Calculations on V_O + F near the interface of a-SiO2 on a-InGaZnO4 (z = 1.6 Å into amorphous SiO2, with z = 0 at interface 1) with r2SCAN (remark: one site in one model; includes a wider rearrangement of the stack; not checked against measurements) yield a binding energy (positive if bound) relative to interstitial F 3.8 Å into the amorphous SiO2 (Fermi level at the VBM of amorphous InGaZnO4) of 2.55 eV, a binding energy (positive if bound) relative to interstitial F 3.8 Å into the amorphous SiO2 (Fermi level at mid-gap of amorphous InGaZnO4) of 2.55 eV and a binding energy (positive if bound) relative to interstitial F 3.8 Å into the amorphous SiO2 (Fermi level at the CBM of amorphous InGaZnO4) of 2.55 eV.